Simulation summary

Crystal; Symmetry; System; Method; Remark; Result
Fe5Ni; Cmmm; -; GGA-PBEsol; -; "DOS within ~0.2 eV of EF 1.042 states/eV per atom; near-EF spin polarization 14.14 %; largest atomic spin magnetic moment 2.342 μ_B"
Ga; Cmce; -; DFT-LDA; -; DOS within ~0.2 eV of EF 0.203 states/eV per atom
Ti2PtAu; P4/mmm; -; SCAN; -; DOS within ~0.2 eV of EF 1.188 states/eV per atom
CoAl3; Pm-3m; +1.2% uniaxial strain parallel to [111]; SCAN; -; "DOS within ~0.2 eV of EF 0.342 states/eV per atom; average electron speed at the Fermi level 5.908 10⁵ m/s"
AuGaOTe; R3m; under 2 GPa; AM05; -; DOS within ~0.2 eV of EF 0.274 states/eV per atom
PbZn2SSe2; P-3m1; -; GGA-PBEsol; -; DOS within ~0.2 eV of EF 0.074 states/eV per atom
RuRhAl2; Fm-3m; with the lattice vectors of RuCoAl2; MS2; -; "DOS within ~0.2 eV of EF 0.232 states/eV per atom; average electron speed at the Fermi level 9.556 10⁵ m/s"
TiV2; Fd-3m; on the lattice of HfV2; TPSS; -; "DOS within ~0.2 eV of EF 2.329 states/eV per atom; near-EF spin polarization -47.18 %; largest atomic spin magnetic moment 0.493 μ_B"
Ti3HfSi4; Pmmm; with the lattice vectors of Ti3VSi4; GGA-PBEsol; -; DOS within ~0.2 eV of EF 0.532 states/eV per atom
MoPtS4; P-6m2; -; GGA-PBEsol; -; DOS within ~0.2 eV of EF 0.551 states/eV per atom
GdCuSn; P63mc; -1% uniaxial strain parallel to [1-100]; GGA-PBEsol; doubtful; "DOS within ~0.2 eV of EF 0.201 states/eV per atom; near-EF spin polarization 32.09 %"
MnFeNi6; P4/mmm; -; DFT-LDA; -; "DOS within ~0.2 eV of EF 0.807 states/eV per atom; near-EF spin polarization -26.98 %; largest atomic spin magnetic moment 3.007 μ_B"
TiMoSi4; F222; under uniaxial strain of +2% in the [100] direction, other dimensions fixed; GGA-PBEsol; -; "DOS within ~0.2 eV of EF 0.392 states/eV per atom; total energy per atom referenced to zero strain 6.413 meV/atom; uniaxial stress (+ tensile, − compressive) 7.661 GPa"
LiScCu2O4; P4/mmm; -; GGA-PBE; -; DOS within ~0.2 eV of EF 0.205 states/eV per atom
Hf4CN3; Pm-3m; -; GGA-PBE; -; DOS within ~0.2 eV of EF 0.265 states/eV per atom
SbB3N4; Pmm2; -; r2SCAN+D4; -; DOS within ~0.2 eV of EF 0.209 states/eV per atom
Pt2Ni2GeSi3; Pm; -2.4% biaxial strain parallel to (010), zero out-of-plane strain; GGA-PBE; -; DOS within ~0.2 eV of EF 0.251 states/eV per atom
TlBi; Pm-3m; -; PBEsol+D3; -; "DOS within ~0.2 eV of EF 0.556 states/eV per atom; average electron speed at the Fermi level 11.50 10⁵ m/s"
PbPdCo2O4; P2/m; -; r²SCAN; doubtful; DOS within ~0.2 eV of EF 0.223 states/eV per atom
ZnSeO4; F-43m; -; GGA-PBEsol; doubtful; DOS within ~0.2 eV of EF 0.509 states/eV per atom
LiCu2; P-3m1; -; PBE+D3(BJ); -; "DOS within ~0.2 eV of EF 0.286 states/eV per atom; average electron speed at the Fermi level 9.480 10⁵ m/s"
VNbCB; R3m; with the lattice vectors of VNbCN; DFT-LDA; doubtful: the average over energy may be far from the value at the Fermi level itself, and can even change the other way; DOS within ~0.2 eV of EF 0.423 states/eV per atom
SnSiS; P4/nmm; -; r²SCAN; -; DOS within ~0.2 eV of EF 0.245 states/eV per atom
CoP4; Immm; under 3 GPa; GGA-PBE; -; DOS within ~0.2 eV of EF 0.482 states/eV per atom
VW2N3; Amm2; sheared by +4.5% between the [010] and [100] axes; r²SCAN; -; "DOS within ~0.2 eV of EF 0.495 states/eV per atom; total energy per atom referenced to zero strain 10.93 meV/atom; tangential stress 7.869 GPa"
CSi7; P-43m; -; GFN1-xTB (tight binding); -; DOS within ~0.2 eV of EF 0.141 states/eV per atom
TiSe2; -; nanosheet; GGA-PBE; -; "DOS within ~0.2 eV of EF 0.273 states/eV per atom; in-plane ⟨Y2D⟩ 57.93 N/m"
Hf6NiSb2; P-62m; +1% (0001) biaxial strain; rev-vdW-DF2; -; DOS within ~0.2 eV of EF 0.559 states/eV per atom
Hf3ZrC2N2; Pm; +1% uniaxial strain along [001], other dimensions held; GGA-PBEsol; -; "DOS within ~0.2 eV of EF 0.251 states/eV per atom; total energy per atom referenced to zero strain 1.859 meV/atom; uniaxial stress (+ tensile, − compressive) 5.057 GPa"
Bi3N4; -; nanosheet; DFT-LDA; -; DOS within ~0.2 eV of EF 0.598 states/eV per atom
B1 NdS; -; -1.2% uniaxial strain parallel to [001]; PBEsol+U; doubtful: the cell isn't fully relaxed; "DOS within ~0.2 eV of EF 1.014 states/eV per atom; average electron speed at the Fermi level 1.659 10⁵ m/s; near-EF spin polarization 82.07 %; largest atomic spin magnetic moment 3.498 μ_B; total energy per atom referenced to zero strain 302.1 meV/atom; uniaxial stress (+ tensile, − compressive) -10.55 GPa"
NiGe; Pnma; with the lattice vectors of PdGe; GGA-PBEsol; -; DOS within ~0.2 eV of EF 0.385 states/eV per atom